Simulation summary

Crystal & Space group & Case & Functional & Remark & Result \\
\hline
bare anatase-phase TiO$_2$ (101) substrate & - & Si atom (in H2ISi; bonded to 2 H and I, and to O of the surface) of reacted SiH2I2 (split into H2ISi (on O and Ti) and I (on Ti)), θ = 0.86 nm⁻² & r2SCAN on r2SCAN+rVV10 geometries & other products may be lower & Bader charge of Si (ground state) 2.67 e; Bader charge of Si (with the core hole, counting its charge) 1.89 e; adsorbate's gain of Bader electrons with the core hole (which overstates the charge transfer) 0.31 \\
4H-SiC & P63mc & Ge on Si's site next to N on C's site, 4H polytype, charge +1, on the Si site with 4 C at 1.89 to 1.90 Å and the C site with 4 Si at 1.88 to 1.90 Å & r2SCAN meta-GGA & - & Bader charge of Si (mean over 3 atoms 2.4 Å from the defect's centre) 2.82 e; Bader charge of C (mean over 3 atoms 2.4 Å from the defect's centre) -2.44 e; Bader charge of C (mean over 6 atoms 3.2 Å from the defect's centre) -2.76 e; Bader charge of C (mean over 3 atoms 3.9 Å from the defect's centre) -2.77 e \\